crystal; symmetry; system; functional; remark; result
lithium niobate-type zinc metagermanate; -; Ag substitutional on Zn, 1 in every 14 substituted; r2SCAN0; -; "calculated occupied-unoccupied gap 2.355 eV; net spin magnetization integrated over the cell 1 μ_B; maximum local spin moment 0.550 μ_B"
Pd2SiY (10-10); No. 194; 3.7 Å slab; SCAN+rVV10; -; D(E) averaged from about 0.2 eV below to about 0.2 eV above EF 0.575 states/eV per atom
strontium trisulfide; -; (100) slab, t ≈ 13 Å, outermost S atoms replaced with Se; HSE; -; calculated Eg 2.32 eV
Ca2Pd4Sb3Zn; No. 115; neutral vacant Pd site (site 1 of 3), 30-site supercell, all Δμ = 0 relative to the elemental phases; PET-OMAD-S (machine-learned potential); -; formation enthalpy 1.11 eV
Al4MoTi; No. 119; neutral vacant Al site (next to 8 Al and 4 Mo), 48-atom simulation cell; r²SCAN; -; D(E) averaged from about 0.4 eV below to about 0.4 eV above EF 0.564 states/eV per atom
anticotunnite magnesium silicide (010); -; 10.4 Å slab; r²SCAN; -; D(E) averaged from about 0.2 eV below to about 0.2 eV above EF 0.148 states/eV per atom
CoTi2Zn (110); No. 123; 8.5 Å slab; SOGGA; -; calculated Eg 0.00 eV
InRhSrZn; No. 160; -; r2SCAN+SOC; -; D(E) averaged from about 0.4 eV below to about 0.4 eV above EF 0.514 states/eV per atom
GeO4Ti (110); No. 12; 10.5 Å slab; rigid-ion Morse (force field); -; surface energy 1.51 J/m²
Zr4Sn2CN; P-3m1; -; PET-OMAD-S (machine-learned potential); -; V/N 17.2 Å3/atom
tetrataenite (FeNi); -; (110)-oriented surface, 3.5 Å slab; r2SCAN+rVV10; -; vacuum work function 4.63 eV
Pd2SnTi; No. 139; -; rev-vdW-DF2; doubtful: it includes the strain energy of another functional's geometry; formation energy from the elements -0.52 eV/atom
FePt3V2; No. 65; -; PET-OMat-S (machine-learned potential); not the ground state; "isotropic shear modulus μ (Hill approximation) 119.6 GPa; aggregate Young's modulus Y (VRH) 278.1 GPa; Poisson's ratio (Voigt–Reuss–Hill average) 0.162; longitudinal wave velocity of the polycrystalline aggregate 4.494 km/s; transverse acoustic velocity vT in polycrystalline form 2.853 km/s; Debye temperature ΘD from the average sound velocity 387.6 K"
As2HfNi (100); No. 129; 3.8 Å slab; HSE; doubtful: it includes the strain energy of another functional's geometry; surface energy 1.05 J/m²
Bi4Sb2SeTe8; Cm; sheet, 2 layers; HSE06+D3(BJ); doubtful; ionization energy 5.44 eV
Gd2Ge2O7; C2/m; (110) surface, 11.1 Å film; r2SCAN+SOC; doubtful: it includes the strain energy of another functional's geometry; surface energy 0.94 J/m²
Au3Sc (100); No. 59; 7.2 Å slab; HSE03; -; calculated Eg 0.00 eV
Ge2Pd2Tb; No. 139; -; GGA-PBEsol; -; total magnetic moment per atom 1.18 μB/atom
Co3Pt; No. 69; -; MACE-MPA-0 (machine-learned potential); -; V/N 12.3 Å3/atom
MoO6Ta2 (001); No. 136; 17.0 Å slab; r²SCAN; -; vacuum work function 3.52 eV
Al5RhRu4 (110); No. 123; 8.4 Å slab; r²SCAN; -; D(E) averaged from about 0.2 eV below to about 0.2 eV above EF 0.723 states/eV per atom
In7Sn2; No. 162; -; r²SCAN; -; "lattice parameter a 5.733 Å; lattice constant c 8.418 Å"
ordered ScTe0.5Se0.5; No. 194; I substitutional on Te, 1 in every 8 substituted; r²SCAN; -; substitution energy E_sub 1.11 eV
AuPtTi6; No. 200; Pd substitutional on Au, 1 in every 4 substituted; MACE-MPA-0 (machine-learned potential); -; substitution energy E_sub -0.01 eV
ScZrRuFe; F-43m; (110) surface, 11.1 Å film; HSE; -; "D(E) averaged from about 0.2 eV below to about 0.2 eV above EF 0.396 states/eV per atom; electron spin polarization in an energy window around EF -3.39 %; maximum local spin moment 2.791 μ_B"
Mn2SSe2; No. 166; 2D sheet, 1 monolayer; DFT-LDA; -; vacuum work function 5.34 eV
BiGaO3; No. 14; -; GGA-PBEsol; -; average electron effective mass 1.12 m_0
AgPd2Sc2 (100); No. 127; 11.0 Å slab; r²SCAN; -; surface energy 1.49 J/m²
Sb2Sr (010); No. 11; 8.7 Å slab; GGA-PBEsol; -; D(E) averaged from about 0.2 eV below to about 0.2 eV above EF 0.290 states/eV per atom
AlCaPt (10-10); No. 189; 11.8 Å slab; vdW-DF-C09; -; vacuum work function 2.07 eV
BiFO2Pb (001); No. 11; 14.4 Å slab; r²SCAN; -; surface energy 0.47 J/m²
Ge4NbTa2Ti3; No. 38; -; PET-OMat-S (machine-learned potential); -; compression modulus 160 GPa